[HSE06] trigonal magnesium tantalum selenide Mg2TaSe3 in P-3m1, no. 164 (remark: doubtful: it includes the strain energy of another functional's geometry): formation energy = -0.8 eV/atom
[r²SCAN] orthorhombic U2O2Cl5 in Cmmm, no. 65: formation energy = -2.5 eV/atom; vs measured: U2O2Cl5 (phase not stated): formation enthalpy = -2197.4 kJ/mol (single crystal, 298 K)
[PBEsol] monoclinic CoPd3GeSi3 in Pm, no. 6: formation energy = -0.6 eV/atom
[AM05] Cr2WCo5 in Cmmm: formation energy = 0.1 eV/atom
[WC] Sr3TaN3 in Cmcm (remark: doubtful: it includes the strain energy of another functional's geometry): formation energy = -1.0 eV/atom
[r²SCAN] tetragonal Ni6SiSb in P4/mmm, no. 123: formation energy = -0.3 eV/atom
[r²SCAN] Mo4AlSn in I422: formation energy = 0.3 eV/atom
[WC] cubic intermetallic TaW2Ag in Fm-3m, no. 225: formation energy = 0.6 eV/atom
[rSCAN] In4PBi2Sb in I-4 (remark: doubtful: it includes the strain energy of another functional's geometry): formation energy = -0.2 eV/atom
[WC] orthorhombic RhSbS in Pmn2_1, no. 31 (remark: doubtful: it includes the strain energy of another functional's geometry): formation energy = -0.6 eV/atom
[PBEsol] monoclinic intermetallic AgCu in P2_1/m, no. 11: formation energy = 0.1 eV/atom
[HSE06] rhombohedral intermetallic Rh3Sn4 in R-3m, no. 166: formation energy = -0.5 eV/atom
[HSE06] orthorhombic intermetallic Ba8Cu3Au3Zn2 in Fmm2, no. 42, Fmm2 atomic arrangement with 100% mixed pairs (remark: doubtful: it includes the strain energy of another functional's geometry): formation energy = -0.3 eV/atom
[HSE06] monoclinic Ca2Ge3O8 in C2/m, no. 12: formation energy = -2.3 eV/atom
[PBEsol] trigonal sodium zinc cobalt hydride NaZnCoH6 in P312, no. 149: formation energy = -0.1 eV/atom
[PBEsol] HfTaCoSi2 in I-4m2: formation energy = -0.2 eV/atom
[HSE06] Co3Cu2 in R-3m (remark: doubtful: it includes the strain energy of another functional's geometry): formation energy = 0.0 eV/atom
[r²SCAN] orthorhombic ordered Sn0.2Ge0.8S in Immm, no. 71: formation energy = -0.2 eV/atom
[rev-vdW-DF2] trigonal Bi4As2Se3 in P-3m1, no. 164: formation energy = -0.2 eV/atom
[PBEsol] Cu7Fe in I4/mmm: formation energy = 0.1 eV/atom
[optPBE-vdW] BaPdCuGa in R3m: formation energy = -0.5 eV/atom
[MACE-MPA-0 (machine-learned potential)] Na3BrI2 in Cc, P1 order with 56% unlike pairs: formation energy = -1.4 eV/atom
[r²SCAN] BaIrRh2In4 in R-3m: formation energy = -0.4 eV/atom
[r²SCAN] LaIn2BiSe4 in P2/m: formation energy = -1.0 eV/atom